r²SCAN+rVV10 gives ZrCl4 on clean Ta(110) (adsorbed as the whole molecule, 0.81 per square nanometre) (remark: partly dissociated, with a bond stretched by over 18%) a shortest adsorbate–surface Zr–Ta distance of 2.40 Å, a shortest adsorbate–surface Cl–Ta distance of 2.55 Å and a largest Δr(Zr–Cl) upon adsorption of 0.540 Å.